{"compound": "MnS", "space_group": "P63mc, hexagonal", "method": "HSE06", "formation energy [eV per atom]": -1.21, "experimental value": "MnS (amorphous): formation enthalpy -213.8 kJ/mol (298 K, pink precipitate)"}
{"compound": "Ba3HgCd5P6", "space_group": "P31m, trigonal", "method": "r2SCAN+rVV10", "net magnetic moment [μB per atom]": 0.00}
{"compound": "Ba5Sb3", "space_group": "I4/mcm", "method": "r²SCAN", "density [g/cm³]": 5.25, "energy above competing phases [meV/atom]": 92, "cohesive energy [eV/atom]": 3.38, "states at Fermi level [per eV per atom]": 0.35, "experimental value": "Ba5Sb3 (Mn5Si3 type, P63/mcm): density 5.25 g/cm³ (X-ray diffraction)"}
{"compound": "KLiGeF6", "space_group": "F-43m", "method": "r²SCAN", "volume [Å³ per atom]": 13.0}
{"compound": "U4BC4", "space_group": "I4/mmm, tetragonal", "method": "r²SCAN", "density [g/cm³]": 13.04, "cohesive energy [eV/atom]": 6.83}
{"compound": "1T-VI2", "method": "r2SCAN+U", "density [g/cm³]": 4.84, "experimental value": "density 5000 kg/m³ (hexagonal)"}
{"compound": "Zr5SnSb3", "space_group": "Cmcm, orthorhombic", "method": "r²SCAN", "net magnetic moment [μB per atom]": 0.00}
{"compound": "MoTeSe", "space_group": "P-6m2", "system": "gap: HSE06, wavelength: 589, thickness: 500", "method": "r2SCAN+rVV10 with independent particles and HSE06's gap, at long wavelengths", "long-wave refractive index by independent particles": 3.85, "long-wave birefringence by independent particles": 0.818}
{"compound": "Ba2FeSbO6", "space_group": "P3m1, trigonal", "method": "r²SCAN", "volume [Å³ per atom]": 13.9}
{"compound": "RbKO", "space_group": "R-3m, rhombohedral", "method": "vdW-DF3-opt2", "calculated excess of a free layer's least direct gap over its band gap [eV]": 0.27, "depth of a free layer's highest filled level below the vacuum's [eV]": 1.94, "step in the vacuum level across a free layer [eV]": 0.00, "calculated excess of a free layer's band gap over the crystal's [eV]": -0.48, "net moment of a free layer [μB per nm²]": 0}
{"compound": "NdIr2Ge2", "space_group": "I4/mmm, tetragonal", "method": "r²SCAN", "volume [Å³ per atom]": 18.2}
{"compound": "BaBe4O5", "space_group": "Cmm2, orthorhombic", "method": "r²SCAN", "bulk modulus [GPa]": 122}